According to DFT-PBEsol, the band of the antisymmetric deformation of CH3 bonded to C (2 modes per cell) at the reacting site after the step O-SiMe3* + ZnEt2 → O-ZnEt* + SiMe3Et (earlier: SiMe3(NMe2) binds at O-H and loses NMe2 as HNMe2) on α-cristobalite SiO2(101) surface with 4.9 single silanol groups per nm² (simulation cell of 1.6 nm²) (remark: not checked against measurements; the product may have lower forms) has an infrared intensity I_⊥ (per cell, field perpendicular to the surface plane) of 3.0 km/mol.